DFT results

Task: estimate the r2SCAN result for the point defect As(Ge) (next to 1 Co, 6 Ge and 3 Ru) in RuCoNiGe6 (P3m1, trigonal) (1 out of 24).
Answer: electronic density of states near the Fermi level (within about 0.4 eV) 0.435 states/eV per atom

Task: estimate the LDA result for a neutral Ga interstitial in Ga3AsSb2 (P3m1) (24-atom cell).
Answer: electronic density of states near the Fermi level (within about 0.4 eV) 0.119 states/eV per atom

Q: What does PBEsol give for Ni6CuIn2Au3 (Pmm2)?
A: The electronic density of states near the Fermi level (within about 0.4 eV) is 0.802 states/eV per atom.

Q: What does PBEsol give for ScN (I4/mmm) (under +1.6% of biaxial strain in the (001) plane)?
A: The electronic density of states near the Fermi level (within about 0.4 eV) is 0.038 states/eV per atom.

Q: What does PBE+D3(BJ) give for TiPtSSe3 (P3m1, trigonal)?
A: The electronic density of states near the Fermi level (within about 0.4 eV) is 0.341 states/eV per atom.

Task: estimate the PBEsol result for Zr3WO8 (P1, triclinic).
Answer: electronic density of states near the Fermi level (within about 0.4 eV) 0.381 states/eV per atom

Task: estimate the optB88-vdW result for a neutral Ru vacancy (site 2 of 3) in Ru3Ir5 (Amm2) (32-atom cell).
Answer: electronic density of states near the Fermi level (within about 0.4 eV) 1.011 states/eV per atom

Q: What does LAK give for a neutral W-on-Mo antisite (site 1 of 2) in W2Mo3N5 (P-6m2) (40-atom cell)?
A: The electronic density of states near the Fermi level (within about 0.4 eV) is 0.531 states/eV per atom.

Task: estimate the PBEsol result for AgSbTeSe (I-4m2, tetragonal).
Answer: electronic density of states near the Fermi level (within about 0.4 eV) 0.378 states/eV per atom

Task: estimate the r2SCAN result for the point defect Al(Si) (next to 3 Ge, 5 Mo and 2 Si) in Mo3GeSi5 (Fmm2, orthorhombic) (1 out of 15).
Answer: electronic density of states near the Fermi level (within about 0.4 eV) 0.204 states/eV per atom

Task: estimate the r2SCAN result for LaScTiBiO6 (Pm) (remark: doubtful).
Answer: electronic density of states near the Fermi level (within about 0.4 eV) 0.038 states/eV per atom

Q: What does r2SCAN give for a neutral Ge-on-Ti antisite in TiVGe2Si2 (F222) (36-atom cell)?
A: The electronic density of states near the Fermi level (within about 0.4 eV) is 0.398 states/eV per atom.